{"formula": "alpha-Al2O3", "sg": "R-3c", "case": "Sb on Al's site, charge +1, spin 1/2, about C3 symmetry, nucleus: Al with 6 O at 1.81 to 1.98 Å, 2.93 Å from the atom with the most spin, mean of 3 alike", "xc": "DD-PBE0 on HSE06 geometries", "remark": "this charge is never the stable one; the isotropic part lacks core polarization", "isotropic ²⁷Al hyperfine coupling a [MHz]": -4.06, "axial ²⁷Al hyperfine coupling b (A∥ = a + 2b) [MHz]": 0.38}